At the hybrid DFT (HSE06) level, P substituting for S (site 2 of 2) in Y4AlS3 (Cmmm) (1 in 12) shows a substitution energy E$_{sub}$ of 0.63 eV.
According to BEEF-vdW, the Ge$_\text{S}$ defect in 2H-NbS$_2$ (1 in every 16 substituted) (remark: doubtful: it includes the strain energy of another functional's geometry) has a substitution energy E$_{sub}$ of 1.96 eV.
At the optPBE-vdW level, the Zn$_\text{Si}$ defect in CuSiY (P6$_3$/mmc) (1 in every 8 substituted) (remark: doubtful: it includes the strain energy of another functional's geometry) shows a substitution energy E$_{sub}$ of 1.16 eV.
According to N12, the Se$_\text{P}$ defect in a sheet of GeP (1 in every 24 substituted) (remark: doubtful: it includes the strain energy of another functional's geometry) has a substitution energy E$_{sub}$ of 0.56 eV.
According to rev-vdW-DF2, the W$_\text{Pd}$ defect in δ-Al$_3$Pd$_2$ (1 in every 18 substituted) (remark: doubtful: it includes the strain energy of another functional's geometry) has a substitution energy E$_{sub}$ of 3.53 eV.
At the DFT (LDA) level, the N$_\text{O}$ defect in infinite-layer CaCuO$_2$ (1 in every 16 substituted) (remark: doubtful: it includes the strain energy of another functional's geometry) shows a substitution energy E$_{sub}$ of 4.32 eV.
According to hybrid DFT (HSE06), the Zn$_\text{Bi}$ defect in BiO$_2$Y$_2$ (I4/mmm) (1 in every 5 substituted) has a substitution energy E$_{sub}$ of 1.61 eV.
At the DFT (r2SCAN) level, Lu substituting for Ba in BaSrCa2Cu (P2/m) (1 in 6) (remark: doubtful: it includes the strain energy of another functional's geometry) shows a substitution energy E$_{sub}$ of 1.11 eV.
According to hybrid DFT (HSE06), the Ti$_\text{Cu}$ defect in delafossite CuInO$_2$ (R$\bar{3}$m) (1 in every 7 substituted) (remark: doubtful: it includes the strain energy of another functional's geometry) has a substitution energy E$_{sub}$ of -0.55 eV.
According to MS1, the Ag$_\text{Ca}$ defect in Ca$_2$O$_4$Sn (Pbam) (1 in every 8 substituted) (remark: doubtful: it includes the strain energy of another functional's geometry) has a substitution energy E$_{sub}$ of 6.59 eV.
At the r²SCAN+SOC level, the Bi$_\text{Se}$ defect (site 1 of 4) in S$_6$Se$_4$Sn$_3$Ti$_2$ (P3m1) (1 in every 12 substituted) (remark: doubtful: it includes the strain energy of another functional's geometry) shows a substitution energy E$_{sub}$ of 1.79 eV.
According to DFT (PBEsol), the Zn$_\text{Tl}$ defect in TeTl (C2/c) (1 in every 16 substituted) has a substitution energy E$_{sub}$ of 0.30 eV.
At the DFT (LDA) level, Rb substituting for Cs in CsBF4 (Pnma) (1 in 4) (remark: doubtful: it includes the strain energy of another functional's geometry) shows a substitution energy E$_{sub}$ of 0.10 eV.
At the DFT (r2SCAN) level, the Li$_\text{Pd}$ defect in Ge$_2$PdYZn (I$\bar{4}$m2) (1 in every 5 substituted) shows a substitution energy E$_{sub}$ of 0.56 eV.
At the DFT (r2SCAN) level, the Y$_\text{La}$ defect in LaPdSi (P2$_1$3) (1 in every 8 substituted) shows a substitution energy E$_{sub}$ of 0.12 eV.
At the DFT (r2SCAN) level, F substituting for O (next to 2 Ir and 1 W) in IrWO5 (Amm2) (1 in 20) shows a substitution energy E$_{sub}$ of -0.04 eV.
At the hybrid DFT (HSE06) level, the Zn$_\text{Pd}$ defect (site 2 of 4) in Hf$_2$MgPd$_9$ (P4/mmm) (1 in every 18 substituted) shows a substitution energy E$_{sub}$ of 0.37 eV.
According to r²SCAN+SOC, the Al$_\text{Zn}$ defect (site 4 of 4) in MgO$_3$Zn$_2$ (Pm) (1 in every 16 substituted) (remark: doubtful: it includes the strain energy of another functional's geometry) has a substitution energy E$_{sub}$ of -2.74 eV.
According to r²SCAN+SOC, the Si$_\text{Ga}$ defect in AuGaZr$_6$ (Pm$\bar{3}$) (1 in every 4 substituted) has a substitution energy E$_{sub}$ of -0.25 eV.
According to DFT (r2SCAN), the As$_\text{S}$ defect in ordered Mg$_{0.5}$Hg$_{0.5}$S (I$\bar{4}$2d) (1 in every 16 substituted) has a substitution energy E$_{sub}$ of 2.49 eV.
According to hybrid DFT (HSE06), the Bi$_\text{Te}$ defect (site 2 of 2) in Ge$_8$SSe$_5$Te$_2$ (Pm) (1 in every 4 substituted) (remark: doubtful: it includes the strain energy of another functional's geometry) has a substitution energy E$_{sub}$ of 1.59 eV.
At the PET-OMat-S (machine-learned potential) level, the Br$_\text{S}$ defect (site 2 of 3) in CdCu$_2$S$_4$Si (Pmn2$_1$) (1 in every 16 substituted) shows a substitution energy E$_{sub}$ of 1.13 eV.
According to vdW-DF3-opt1, the Hg$_\text{Zn}$ defect in InPt$_2$SrZn (I$\bar{4}$m2) (1 in every 5 substituted) (remark: doubtful: it includes the strain energy of another functional's geometry) has a substitution energy E$_{sub}$ of 0.44 eV.
At the DFT (r2SCAN) level, Pb substituting for Ga (5-fold site) in Ca2Zn4Ga3Al (C222) (1 in 9) shows a substitution energy E$_{sub}$ of 0.55 eV.
At the optB88-vdW level, Cs substituting for Ba in cubic perovskite BaNbO3 (Pm-3m) (1 in 8) (remark: doubtful: it includes the strain energy of another functional's geometry) shows a substitution energy E$_{sub}$ of 2.01 eV.
At the DFT (LDA) level, the Pt$_\text{Ti}$ defect in L12 Ir$_3$Ti (Pm$\bar{3}$m) (1 in every 8 substituted) (remark: doubtful: it includes the strain energy of another functional's geometry) shows a substitution energy E$_{sub}$ of 3.60 eV.
According to DFT (r2SCAN), the P$_\text{N}$ defect (next to 2 Fe) in Ac$_2$FeN$_3$ (Immm) (1 in every 18 substituted) (remark: doubtful) has a substitution energy E$_{sub}$ of 1.46 eV.
According to DFT (PBEsol), the As$_\text{O}$ defect (next to 1 Ti and 2 V) in O$_4$TiV (I4$_1$md) (1 in every 24 substituted) (remark: doubtful: the cell isn't fully relaxed) has a substitution energy E$_{sub}$ of 6.23 eV.
At the optPBE-vdW level, the S$_\text{Sb}$ defect (8-fold site) in BaSb$_2$SnZn (Cc) (1 in every 12 substituted) (remark: doubtful: it includes the strain energy of another functional's geometry) shows a substitution energy E$_{sub}$ of -0.86 eV.
According to DFT (LDA), the Sb$_\text{Ni}$ defect (site 1 of 2) in GeNi$_3$S$_4$ (I$\bar{4}$2m) (1 in every 12 substituted) (remark: doubtful: it includes the strain energy of another functional's geometry) has a substitution energy E$_{sub}$ of 2.22 eV.
According to r²SCAN+D3(BJ), the In$_\text{Sn}$ defect in S$_2$Se$_2$SnZr (C2/m) (1 in every 6 substituted) has a substitution energy E$_{sub}$ of 0.24 eV.
At the r²SCAN+rVV10 level, the Sn$_\text{Te}$ defect in PtTe (R$\bar{3}$m) (1 in every 14 substituted) (remark: doubtful) shows a substitution energy E$_{sub}$ of 0.26 eV.